We ran r2SCAN shifted to the HSE06 gap on Gd2TiMoO8 (gadolinium titanium molybdenum oxide) [I-4] and found that its index of refraction at 589 nm for light polarized perpendicular to the c-axis is 2.27 and its nc(589 nm) is 2.17. When AuScS2 (gold scandium sulfide) [C2/c] is calculated with r2SCAN shifted to the HSE06 gap, the refractive index for 589 nm light polarised parallel to the b-axis is 2.89, the refractive index n for 589 nm light polarised at 11° to the c axis is 2.98 and the refractive index for 589 nm light polarised at an angle of 27° to the a-axis is 3.25. When Ba6Zn6HfS14 (barium zinc hafnium sulfide) [I4/mcm] is calculated with r2SCAN shifted to the HSE06 gap, the index of refraction at 589 nm for light polarized perpendicular to the c-axis is 2.39 and the nc(589 nm) is 2.46. We ran r2SCAN+U shifted to the HSE06 gap on Sr3NiNb2O9 [P-3m1] and found that its index of refraction at 589 nm for light polarized perpendicular to the c-axis is 2.16 and its nc(589 nm) is 2.14.